First-principles data

Compound, Space group, Case, Functional, Remark, ΔE_f [eV per atom], measured
PtPdGeSi, P21/m, -, SevenNet-0 (machine-learned potential), -, -0.57, -
AlCo3Fe2, P-3m1, -, PET-OMat-S (machine-learned potential), -, -0.25, -
ordered Zn0.25Cd0.75Te0.75Se0.25, R3m, -, WC, doubtful: it includes the strain energy of another functional's geometry, -0.41, -
wurtzite CdTe, -, -, PBEsol, -, -0.38, "CdTe (zincblende, F-43m): formation enthalpy -22.1 kcal/mol"
InGa3Se4, P21/m, "sheet, 1 layer", r2SCAN+D4, -, -0.62, -
ordered W0.5Mo0.5Te2, P21/m, -, PBE+D3(BJ), -, -0.16, -
orthorhombic Cu2GeSe3, Imm2, -, PBE, doubtful: it includes the strain energy of another functional's geometry, -0.24, "formation enthalpy -173.9 kJ/mol (298 K, EMF)"
Na2ReI4Br2, -, sheet, MACE-MPA-0 (machine-learned potential), -, -0.81, -
ordered SrSe0.25S0.75, Pm-3m, -, PBEsol, doubtful: it includes the strain energy of another functional's geometry, -2.16, -
BiSb3Te6, Pm, "ultrathin sheet, 1 ML", LDA, doubtful: it includes the strain energy of another functional's geometry, -0.08, -
Ge3C, P-6m2, -, PET-OMat-S (machine-learned potential), -, 0.56, -
S4SnZr, P2/m, "ultrathin sheet, 1 ML", optB88-vdW, -, -1.07, -
Hf3Se5Te, R3, -, r2SCAN+rVV10, doubtful: it includes the strain energy of another functional's geometry, -1.45, -
Ga2InN6Sc3, Cm, -, PBEsol, -, -1.02, -
NbSi4W, C2/m, -, PBEsol, -, -0.51, -
ordered NaZnAs0.5Sb0.5, P4mm, -, revPBE, doubtful: it includes the strain energy of another functional's geometry, -0.33, -